Calculations on ZrNi2Si2 (I4/mmm) (at 5 GPa) with DFT-PBEsol yield a relative volume variation of -2.534 %.
With DFT-r2SCAN, we obtain for Al₂InN₃ (P3m1, #156) (under an applied pressure of 1.5 GPa) a relative volume variation of -0.814 %.
Calculations on CdSiN₂ (I4̄2d, #122) (under an applied pressure of 2 GPa) with DFT-r2SCAN yield a relative volume variation of -1.007 %.
With DFT-r2SCAN, we obtain for AgCu5 (P4/mmm) (at 20 GPa) a relative volume variation of -9.841 %.
With DFT-r2SCAN, we obtain for NbTaSi₃C₅ (P3m1, #156) (under an applied pressure of 4.5 GPa) a relative volume variation of -2.062 %.
Calculations on tI16-B₂CO (under an applied pressure of 5 GPa) with DFT-r2SCAN yield a relative volume variation of -1.623 %.
Calculations on GeSi₂ (P3̄m1, #164) (under an applied pressure of 1.5 GPa) with DFT-r2SCAN yield a relative volume variation of -1.611 %.
With r2SCAN+D3(BJ), we obtain for ZrSnPt3Se10 (P3m1) (at 1.5 GPa) a relative volume variation of -3.938 %.